Calculations on NiNbS₂ [P6₃mc] with r2SCAN yield a volume of 15.7 Å³/atom. Calculations on SbO₂F [C2/m] with r2SCAN+rVV10 yield a density of 5.67 g/cm³ and a cohesive energy of 4.06 eV/atom. With r2SCAN, we obtain for PaTaO₅ [C2/c] a density of 8.22 g/cm³, an energy above competing phases of -10 meV/atom and a cohesive energy of 7.53 eV/atom. Calculations on Os₄Pd₂P₃ [I4/mmm] with r2SCAN yield a volume of 14.7 Å³/atom. With HSE06, we obtain for BaSr3SbI5 [P2/m] a computed least direct gap of 1.79 eV. With DD-r2SCANH with spin-orbit coupling, we obtain for ThP2O7 [R-3] a computed band gap of 9.80 eV. With r2SCAN+U, we obtain for SrMgCo₂O₆ [C2/c] a largest atomic moment of 2.88 μB, a magnetisation of 0.00 T and a lead of parallel spins over the best other order of -260.2 meV per magnetic atom. With PBE, we obtain for CoZnGa₂ [P4₂/mnm] a net magnetic moment of 0.00 μB/atom.